Calculated properties

Rh2CdHg3 (No. 65), +1.5% [010] uniaxial strain | r²SCAN | lattice constant a 4.208 Å | lattice constant b 13.07 Å | lattice constant c 3.938 Å | density 14.10 g/cm³ | mean distance to the nearest neighbour 2.842 Å | shortest distance from Cd to its first shell of neighbours 2.882 Å
B4N3P (No. 6) | r²SCAN | energy of formation -0.64 eV/atom
Mg2Sn2Se3Te (Cm), -3% biaxial strain in the (100) plane | r²SCAN (remark: without LO-TO splitting) | top optical phonon 247 cm-1
Pt2Cu5Ni (No. 139), under biaxial strain of -2% in the (100) plane | r²SCAN (remark: doubtful: the average over energy may be far from the value at the Fermi level itself, and can even change the other way) | density of states within about 0.2 eV of the Fermi level 0.679 states/eV per atom
AgGaSeTe (No. 24) | GGA-PBEsol | volume 27.0 Å³/atom
HfZrMo4 (F-43m), on the lattice of HfZrCo4 | MACE-MPA-0 (machine-learned potential) (remark: without LO-TO splitting) | top optical phonon 498 cm-1
PdCuS2 (No. 53), lattice fixed to that of PtCuS2 | MS-PBEl | density of states within about 0.2 eV of the Fermi level 0.281 states/eV per atom
HfAu4Si (No. 65) | HSE03 | calculated band gap 0.00 eV